a Ge dangling bond (backed by two Si and one Ge) near the interface of SiO2 on relaxed Si0.25Ge0.75(001), 1.4 Å into the Si0.25Ge0.75 from interface 1, total charge 0, reaction: Ge• + NH3 → Ge-NH2 + H by LC-ωPBE (remark: one path at one site in one model; the bonds that change differ from those named; the released atom ends up bonded, not free; an end point may not be fully relaxed; the products have a lower arrangement; not checked against measurements) → EFS − E(DB⁰) − E(NH₃, gas) 0.86 eV